Simulation summary

FrCs3Pt2H4 (space group Amm2) / r2SCAN meta-GGA / mean bond length at the Cs site for 5-fold coordination: 3.173 angstrom
Sr2CrNbO6 (space group C2/m) / DFT (PBEsol) (remark: not the ground state) / CBM effective mass: 0.57 m₀
niobium hemicarbide (Nb2C) (space group P-3m1), +1.6% (10-10) biaxial strain / LAK / atomic volume: 15.0 Å^3/atom
HgZn3Se2Te2 (space group R3m), ε = +2% along [1-100], all other strain components zero / MACE-MPA-0 (machine-learned potential) / energy difference ΔE with respect to the unstrained lattice: 2.503 meV/atom / stress along the uniaxial loading direction (positive for tension): 1.396 GPa